Computed values

Crystal	Space group	Method	Unscreened plasma energy of free electrons [eV]	Least unscreened plasma energy over polarisations [eV]	Lowest plasmon [eV]	Plasmonic quality −ε1/ε2 at 633 nm	Sunlight absorbed by an opaque piece [%]	Daylight through a 10 nm film [%]
GaPt₆Mg₅	Immm, no. 71	DFT-r2SCAN	6.49	5.29	17.02	0.44	33	28